First-principles data

With r2SCAN-L, we obtain for a 2D sheet of As2SeTe2 an ionization potential of 4.98 eV.
With DFT (PBEsol), we obtain for a (010) film of Ca2MnO4 (about 14 Å thick (on the ordered crystal's own axes), with Pb for the outermost Ca) an ionization potential of 4.57 eV.
With optB86b-vdW, we obtain for the (010) surface of SrSiO3 (space group Pna21) (22.5 Å film) an ionization potential of 5.62 eV.
With rSCAN, we obtain for a (010)-oriented surface of SSe2Sr3 (space group Immm) (film 6.1 angstroms in thickness) an ionization potential of 4.80 eV.
With DFT (PBEsol), we obtain for a (110)-oriented surface of Cu2GeTe4Tl2 (space group Fmm2) (film 16.5 angstroms in thickness) an ionization potential of 4.87 eV.
With r2SCAN+D3(BJ), we obtain for a sheet of SnTeS4 (space group C2/m) (5 layers) (remark: doubtful: the cell may not be fully relaxed) an ionization potential of 5.99 eV.
Calculations on a sheet of Hf2ZrSnS8 (space group Pm) (1 layer) with rev-vdW-DF2 yield an ionization potential of 6.63 eV.
With HSE06+D3(BJ), we obtain for a 2D sheet of VSn2PtS8 (vanadium tin platinum sulfide) (space group Cm) (2 monolayers) (remark: doubtful: this k-mesh is coarse for a metal) an ionization potential of 6.72 eV.